Fe3Co4 (space group I4/mmm) | PBEsol+DMFT | max. long-lived d moment (PM state) 2.271 μ_B | largest instantaneous d-shell moment m_inst 2.589 μ_B
La-Fe-Sn compound LaFe2Sn (space group P6_3/mmc, hexagonal) | DFT (r2SCAN) | total magnetic moment per atom 1.12 Bohr magnetons per atom
NiPt3Si8 (space group Pm-3m), +2.4% biaxial strain in the (110) plane | DFT-PBEsol (remark: doubtful) | refractive index at a wavelength of 589 nm 3.562 | optical constant k at λ = 589 nm 2.242
NpSO5, two-dimensional crystal, biaxially strained in plane by +2.4% | PBEsol+U | total magnetic moment per atom 0.14 Bohr magnetons per atom
Li2MgSiS4 (space group I-4, tetragonal), (001) plane strained biaxially by +2%, remaining dimensions unchanged | DFT-PBEsol | average in-plane stress (tensile positive) 1.636 GPa
ZrNb2SiC4 (space group P3m1, trigonal) | DFT (r2SCAN) | electronic DOS in a window of about ±0.2 eV centered on the Fermi energy 0.185 states/eV per atom
Ti2PSn (space group P6_3/mmc, hexagonal) | PET-MAD-S 1.6 (machine-learned potential) | bulk modulus 108 GPa
Na2MgGeS4 (space group I-42m) | TASK | me* 0.72 m0